formula; symmetry; functional; remark; hole mass (harmonic mean over directions) [m_e]
Sn2Pb2Te3Se; Cm, No. 8; GLLB-SC; doubtful; 0.104